1. amorphous SiO2 with 4.1 OH per nm², band of the antisymmetric Si-O stretch of O bonded to two Si (one mode per cell) at the reacting site after the step O-SiHCl2* + H2O → O-SiHCl(OH)* + HCl (earlier: SiHCl3 binds at O-H and loses Cl as HCl), 1.5 nm² cell: PBEsol (remark: one small patch, and a learned potential made the glass; the product may have lower forms) mean length of the stretching bonds 1.629 Å
2. otherwise H-terminated Si(001)-2×1, band of the antisymmetric Si-H stretch of SiH3 bonded to Ge (4 modes per cell) at the reacting site after the step Si2H6(g) → SiH3* + SiH3* (at the two atoms of one dimer (bare Ge and bare Ge)), cell covering 2.4 square nanometres: rev-vdW-DF2 (remark: the product may have lower forms) mean length of the stretching bonds 1.496 Å